Simulation summary

PBEsol ΔSCF on r2SCAN+rVV10 geometries run on bare Co(0001), surface Co atom (bonded to 9 Co, and to 2 Si of the adsorbate; 0.1 Å above the adsorbate-free surface's top heavy atom) beside intact adsorbed Si2H6, coverage 1.19 per nm² (remark: its lab check passed, but had no case like this; partly dissociated, with a bond stretched by over 18%; at best metastable, as a reacted form is lower; about the mean of a spin-split line) finished: Co 2p3/2 core-level shift with respect to the substrate line = 0.02 eV